Q: What does DFT (r2SCAN) give for monoclinic Ba<sub>2</sub>LaNbO<sub>6</sub> (001) (C2/m) (top layer half a layer of La, then O)?
A: The Δz of surface La (positive away from the slab center) is -0.17 Å.